Computed values

CaPbCu6Al8O24 in Pm-3 by r2SCAN meta-GGA => energy above the convex hull of competing phases 35 meV per atom
Ta$_{3}$Mo in Fm$\bar{3}$m, No. 225 by r2SCAN meta-GGA => shear modulus G 64 GPa, Young's modulus of elasticity 175 GPa
Ta3ZnN in Cmcm, (010) surface by r2SCAN meta-GGA => surface energy γ 2.81 J/m^2
CsBiO$_{3}$ in P6$_{3}$/mmc, No. 194 by HSE06 hybrid DFT => computed smallest valence-to-conduction band separation at the same k-point 2.80 eV, bandgap calculated with spin–orbit coupling (SOC) 2.81 eV
Ti3Te2O12 in P321, O vacancy by the study of a defect in HSE06 (with r²SCAN's lattice and size correction) => donor level below the CBM (HSE06) 2.03 eV, distance of the deepest anion-vacancy transition level from the closest band edge in HSE06 1.81 eV
ordered Hf$_{1.5}$Zr$_{1.5}$O$_{5}$Se in Pc, No. 7 by r²SCAN+rVV10 => B$_{0}$ 161 GPa
ZrCoAs in Pnma by r2SCAN meta-GGA => shear modulus G 95 GPa, Young's modulus of elasticity 239 GPa
Pd$_{2}$Te$_{7}$ in R$\bar{3}$, No. 148 by r²SCAN+rVV10 => V/N 26.4 A^3/atom
Ta$_{7}$Tl$_{2}$C$_{6}$ in P$\bar{3}$m1, No. 164 by r2SCAN meta-GGA => computed E$_{gap}$ 0.00 eV
Ga7Se10 in R32 by r²SCAN+rVV10 => shear modulus G 21 GPa, Young's modulus of elasticity 52 GPa
BeAl$_{2}$C$_{2}$ in P$\bar{3}$m1, No. 164 by r2SCAN meta-GGA => shear modulus G 137 GPa, Young's modulus of elasticity 327 GPa
Pb$_{2}$Pr$_{2}$O$_{7}$ pyrochlore, neutral O-site vacancy, μ_O at the O-rich limit by r2SCAN meta-GGA => formation energy E$_{f}$ 2.49 eV